DFT results

compound & case & functional & remark & result \\
\hline
isolated neutral Nb–La diatomic system & lowest electronic state found, classical scattering by the repulsive part of the potential, by centre-of-mass energy & scalar-relativistic PBE0 & not checked against measurements & momentum-transfer cross section (at 100 eV) 5.36 Å²; momentum-transfer cross section (at 300 eV) 3.49 Å²; momentum-transfer cross section (at 1000 eV) 1.93 Å²; momentum-transfer cross section (at 3000 eV) 1.05 Å² \\
isolated neutral C–Ge diatomic system & lowest electronic state found, classical scattering by the repulsive part of the potential, by centre-of-mass energy & scalar-relativistic Hartree-Fock & not checked against measurements & momentum-transfer cross section (at 100 eV) 2.20 Å²; momentum-transfer cross section (at 300 eV) 1.19 Å²; momentum-transfer cross section (at 1000 eV) 0.560 Å²; momentum-transfer cross section (at 3000 eV) 0.234 Å² \\
isolated neutral Ne–Au diatomic system & lowest electronic state found, classical scattering by the repulsive part of the potential, by centre-of-mass energy & scalar-relativistic CCSD(T) & not checked against measurements & momentum-transfer cross section (at 100 eV) 3.55 Å²; momentum-transfer cross section (at 300 eV) 2.15 Å²; momentum-transfer cross section (at 1000 eV) 1.11 Å²; momentum-transfer cross section (at 3000 eV) 0.548 Å² \\
isolated neutral Ga–Ag diatomic system & lowest electronic state found, classical scattering by the repulsive part of the potential, by centre-of-mass energy & scalar-relativistic Hartree-Fock & not checked against measurements & momentum-transfer cross section (at 100 eV) 4.43 Å²; momentum-transfer cross section (at 300 eV) 2.83 Å²; momentum-transfer cross section (at 1000 eV) 1.52 Å²; momentum-transfer cross section (at 3000 eV) 0.814 Å² \\
isolated neutral Se–Pd diatomic system & lowest electronic state found, classical scattering by the repulsive part of the potential, by centre-of-mass energy & scalar-relativistic Hartree-Fock & not checked against measurements & momentum-transfer cross section (at 100 eV) 4.48 Å²; momentum-transfer cross section (at 300 eV) 2.93 Å²; momentum-transfer cross section (at 1000 eV) 1.61 Å²; momentum-transfer cross section (at 3000 eV) 0.847 Å² \\
an isolated pair of neutral Zn and Bi atoms & lowest electronic state found, classical scattering by the repulsive part of the potential, by centre-of-mass energy & scalar-relativistic r2SCAN & not checked against measurements & momentum-transfer cross section (at 100 eV) 4.82 Å²; momentum-transfer cross section (at 300 eV) 3.14 Å²; momentum-transfer cross section (at 1000 eV) 1.78 Å²; momentum-transfer cross section (at 3000 eV) 0.984 Å² \\
isolated neutral Ag–Ta diatomic system & lowest electronic state found, classical scattering by the repulsive part of the potential, by centre-of-mass energy & scalar-relativistic ωB97M-V & not checked against measurements & momentum-transfer cross section (at 100 eV) 5.07 Å²; momentum-transfer cross section (at 300 eV) 3.34 Å²; momentum-transfer cross section (at 1000 eV) 1.97 Å²; momentum-transfer cross section (at 3000 eV) 1.12 Å² \\
isolated neutral Ti–I diatomic system & lowest electronic state found, classical scattering by the repulsive part of the potential, by centre-of-mass energy & scalar-relativistic PBE0 & not checked against measurements & momentum-transfer cross section (at 100 eV) 4.85 Å²; momentum-transfer cross section (at 300 eV) 2.93 Å²; momentum-transfer cross section (at 1000 eV) 1.48 Å²; momentum-transfer cross section (at 3000 eV) 0.756 Å² \\
isolated neutral B–Al diatomic system & lowest electronic state found, classical scattering by the repulsive part of the potential, by centre-of-mass energy & scalar-relativistic MP2 & not checked against measurements & momentum-transfer cross section (at 100 eV) 1.69 Å²; momentum-transfer cross section (at 300 eV) 0.809 Å²; momentum-transfer cross section (at 1000 eV) 0.318 Å²; momentum-transfer cross section (at 3000 eV) 0.105 Å² \\
isolated neutral Ir–Au diatomic system & lowest electronic state found, classical scattering by the repulsive part of the potential, by centre-of-mass energy & scalar-relativistic PBE0 & not checked against measurements & momentum-transfer cross section (at 100 eV) 5.63 Å²; momentum-transfer cross section (at 300 eV) 3.78 Å²; momentum-transfer cross section (at 1000 eV) 2.28 Å²; momentum-transfer cross section (at 3000 eV) 1.34 Å² \\
isolated neutral Si–Ni diatomic system & lowest electronic state found, classical scattering by the repulsive part of the potential, by centre-of-mass energy & scalar-relativistic LDA & not checked against measurements & momentum-transfer cross section (at 100 eV) 2.76 Å²; momentum-transfer cross section (at 300 eV) 1.72 Å²; momentum-transfer cross section (at 1000 eV) 0.858 Å²; momentum-transfer cross section (at 3000 eV) 0.398 Å² \\
isolated neutral Re–Pb diatomic system & lowest electronic state found, classical scattering by the repulsive part of the potential, by centre-of-mass energy & scalar-relativistic CCSD(T) & not checked against measurements; less sure, as one determinant describes the pair poorly & momentum-transfer cross section (at 100 eV) 6.09 Å²; momentum-transfer cross section (at 300 eV) 3.97 Å² \\
isolated neutral F–Sn diatomic system & lowest electronic state found, classical scattering by the repulsive part of the potential, by centre-of-mass energy & scalar-relativistic LDA & not checked against measurements & momentum-transfer cross section (at 100 eV) 3.18 Å²; momentum-transfer cross section (at 300 eV) 1.90 Å²; momentum-transfer cross section (at 1000 eV) 0.941 Å²; momentum-transfer cross section (at 3000 eV) 0.437 Å² \\
isolated neutral Al–Sr diatomic system & lowest electronic state found, classical scattering by the repulsive part of the potential, by centre-of-mass energy & scalar-relativistic LDA & not checked against measurements & momentum-transfer cross section (at 100 eV) 3.91 Å²; momentum-transfer cross section (at 300 eV) 2.13 Å²; momentum-transfer cross section (at 1000 eV) 1.02 Å²; momentum-transfer cross section (at 3000 eV) 0.472 Å² \\
isolated neutral V–W diatomic system & lowest electronic state found, classical scattering by the repulsive part of the potential, by centre-of-mass energy & scalar-relativistic LDA & not checked against measurements & momentum-transfer cross section (at 100 eV) 3.76 Å²; momentum-transfer cross section (at 300 eV) 2.54 Å²; momentum-transfer cross section (at 1000 eV) 1.49 Å²; momentum-transfer cross section (at 3000 eV) 0.809 Å² \\
isolated neutral H–Ni diatomic system & lowest electronic state found, classical scattering by the repulsive part of the potential, by centre-of-mass energy & scalar-relativistic ωB97M-V & not checked against measurements & momentum-transfer cross section (at 100 eV) 0.714 Å²; momentum-transfer cross section (at 300 eV) 0.341 Å²; momentum-transfer cross section (at 1000 eV) 0.124 Å²; momentum-transfer cross section (at 3000 eV) 0.0368 Å² \\
an isolated pair of neutral Pd and Ba atoms & lowest electronic state found, classical scattering by the repulsive part of the potential, by centre-of-mass energy & scalar-relativistic CCSD(T) & not checked against measurements & momentum-transfer cross section (at 100 eV) 5.25 Å²; momentum-transfer cross section (at 300 eV) 3.52 Å² \\
isolated neutral V–Mn diatomic system & lowest electronic state found, classical scattering by the repulsive part of the potential, by centre-of-mass energy & scalar-relativistic CCSD(T) & not checked against measurements; less sure, as one determinant describes the pair poorly & momentum-transfer cross section (at 100 eV) 2.75 Å²; momentum-transfer cross section (at 300 eV) 1.75 Å²; momentum-transfer cross section (at 1000 eV) 0.988 Å²; momentum-transfer cross section (at 3000 eV) 0.500 Å² \\
isolated neutral Ge–Ba diatomic system & lowest electronic state found, classical scattering by the repulsive part of the potential, by centre-of-mass energy & scalar-relativistic LDA & not checked against measurements & momentum-transfer cross section (at 100 eV) 5.03 Å²; momentum-transfer cross section (at 300 eV) 3.10 Å²; momentum-transfer cross section (at 1000 eV) 1.71 Å²; momentum-transfer cross section (at 3000 eV) 0.898 Å² \\
isolated neutral H–Ir diatomic system & lowest electronic state found, classical scattering by the repulsive part of the potential, by centre-of-mass energy & scalar-relativistic Hartree-Fock & not checked against measurements & momentum-transfer cross section (at 100 eV) 1.18 Å²; momentum-transfer cross section (at 300 eV) 0.593 Å²; momentum-transfer cross section (at 1000 eV) 0.231 Å²; momentum-transfer cross section (at 3000 eV) 0.0854 Å² \\
isolated neutral Zr–Hg diatomic system & lowest electronic state found, classical scattering by the repulsive part of the potential, by centre-of-mass energy & scalar-relativistic LDA & not checked against measurements & momentum-transfer cross section (at 100 eV) 5.37 Å²; momentum-transfer cross section (at 300 eV) 3.47 Å²; momentum-transfer cross section (at 1000 eV) 2.02 Å²; momentum-transfer cross section (at 3000 eV) 1.12 Å² \\
an isolated pair of neutral Rb and Lu atoms & lowest electronic state found, classical scattering by the repulsive part of the potential, by centre-of-mass energy & scalar-relativistic r2SCAN & not checked against measurements & momentum-transfer cross section (at 100 eV) 5.12 Å²; momentum-transfer cross section (at 300 eV) 3.19 Å²; momentum-transfer cross section (at 1000 eV) 1.78 Å²; momentum-transfer cross section (at 3000 eV) 0.989 Å² \\
isolated neutral Ag–Os diatomic system & lowest electronic state found, classical scattering by the repulsive part of the potential, by centre-of-mass energy & scalar-relativistic ωB97M-V & not checked against measurements & momentum-transfer cross section (at 100 eV) 5.21 Å²; momentum-transfer cross section (at 300 eV) 3.43 Å²; momentum-transfer cross section (at 1000 eV) 2.03 Å²; momentum-transfer cross section (at 3000 eV) 1.15 Å² \\
isolated neutral Tc–W diatomic system & lowest electronic state found, classical scattering by the repulsive part of the potential, by centre-of-mass energy & scalar-relativistic PBE0 & not checked against measurements & momentum-transfer cross section (at 100 eV) 4.62 Å²; momentum-transfer cross section (at 300 eV) 3.18 Å²; momentum-transfer cross section (at 1000 eV) 1.92 Å²; momentum-transfer cross section (at 3000 eV) 1.08 Å² \\
isolated neutral Nb–Hf diatomic system & lowest electronic state found, classical scattering by the repulsive part of the potential, by centre-of-mass energy & scalar-relativistic PBE0 & not checked against measurements & momentum-transfer cross section (at 100 eV) 4.74 Å²; momentum-transfer cross section (at 300 eV) 3.17 Å²; momentum-transfer cross section (at 1000 eV) 1.85 Å²; momentum-transfer cross section (at 3000 eV) 1.04 Å² \\
isolated neutral Mg–Ge diatomic system & lowest electronic state found, classical scattering by the repulsive part of the potential, by centre-of-mass energy & scalar-relativistic CCSD(T) & not checked against measurements & momentum-transfer cross section (at 100 eV) 3.02 Å²; momentum-transfer cross section (at 300 eV) 1.76 Å²; momentum-transfer cross section (at 1000 eV) 0.863 Å²; momentum-transfer cross section (at 3000 eV) 0.395 Å² \\
isolated neutral Cd–Sn diatomic system & lowest electronic state found, classical scattering by the repulsive part of the potential, by centre-of-mass energy & scalar-relativistic PBE0 & not checked against measurements & momentum-transfer cross section (at 100 eV) 5.44 Å²; momentum-transfer cross section (at 300 eV) 3.56 Å²; momentum-transfer cross section (at 1000 eV) 1.99 Å²; momentum-transfer cross section (at 3000 eV) 1.09 Å² \\
isolated neutral He–I diatomic system & lowest electronic state found, classical scattering by the repulsive part of the potential, by centre-of-mass energy & scalar-relativistic MP2 & not checked against measurements & momentum-transfer cross section (at 100 eV) 1.90 Å²; momentum-transfer cross section (at 300 eV) 0.956 Å²; momentum-transfer cross section (at 1000 eV) 0.378 Å²; momentum-transfer cross section (at 3000 eV) 0.141 Å² \\
isolated neutral Hf–Bi diatomic system & lowest electronic state found, classical scattering by the repulsive part of the potential, by centre-of-mass energy & scalar-relativistic CCSD(T) & not checked against measurements & momentum-transfer cross section (at 100 eV) 6.08 Å² \\
isolated neutral B–Mn diatomic system & lowest electronic state found, classical scattering by the repulsive part of the potential, by centre-of-mass energy & scalar-relativistic r2SCAN & not checked against measurements & momentum-transfer cross section (at 100 eV) 1.76 Å²; momentum-transfer cross section (at 300 eV) 0.993 Å²; momentum-transfer cross section (at 1000 eV) 0.428 Å²; momentum-transfer cross section (at 3000 eV) 0.171 Å² \\
isolated neutral Cl–As diatomic system & lowest electronic state found, classical scattering by the repulsive part of the potential, by centre-of-mass energy & scalar-relativistic LDA & not checked against measurements & momentum-transfer cross section (at 100 eV) 3.62 Å²; momentum-transfer cross section (at 300 eV) 2.11 Å²; momentum-transfer cross section (at 1000 eV) 1.05 Å²; momentum-transfer cross section (at 3000 eV) 0.505 Å² \\
isolated neutral Li–Ne diatomic system & lowest electronic state found, classical scattering by the repulsive part of the potential, by centre-of-mass energy & scalar-relativistic LDA & not checked against measurements & momentum-transfer cross section (at 100 eV) 1.15 Å²; momentum-transfer cross section (at 300 eV) 0.462 Å²; momentum-transfer cross section (at 1000 eV) 0.150 Å²; momentum-transfer cross section (at 3000 eV) 0.0454 Å² \\